Simulation summary

Compound	System	Functional	Remark	Result
Ruddlesden-Popper-type Ba₄Zr₃O₁₀	(001) film at +2% biaxial strain, space group Cmce, the ideal Ruddlesden-Popper cell's axes a ≤ b, single domain at 0 K and fixed strain	r2SCAN+rVV10 with PBEsol's Born charges and ε∞	not checked against measurements	through-thickness large-signal dielectric constant κ for a ±1 MV/cm field swing 24.2; through-thickness polarization induced by a 1 MV/cm field 2.05 μC cm⁻²; energy stored per unit volume at a through-thickness field of 1 MV/cm 1.02 J/cm³
CaO in the rock-salt structure with Be occupying 2 of the 16 Ca sites in the cell	monodomain at 0 K and constant strain, one unstressed quasi-random configuration, SG P1̄, pseudocubic lattice parameters a ≤ b ≤ c	GGA-PBEsol	not checked against measurements	c-axis relative permittivity between −1 and +1 MV/cm 13.9; induced polarization along c at 1 MV/cm 1.14 μC cm⁻²; stored energy density at 1 MV/cm along the c axis 0.57 J/cm³
anatase TiO₂ with 1 Ti replaced by Zn plus 1 Zn interstitial per 16 f.u.	minimum-energy configuration found, unstressed, SG Pm, ideal anatase axes a ≤ b, single-domain, T = 0 K, clamped strain	GGA-PBEsol	the same calculation in r2SCAN+rVV10 missed its lab check; functionals give different space groups; the cell is polar, so this may be a frozen ferroelectric's response	a-axis large-signal dielectric constant κ for a ±1 MV/cm field swing 91.1; field-induced polarization along a at 1 MV/cm (stiffer sense) 6.45 μC cm⁻²; ESD at 1 MV/cm along a (stiffer bias polarity) 2.94 J/cm³; field-induced polarization along a at 1 MV/cm (softer sense) 9.50 μC cm⁻²; energy storage density at 1 MV/cm along the a axis, in the softer sense 2.98 J/cm³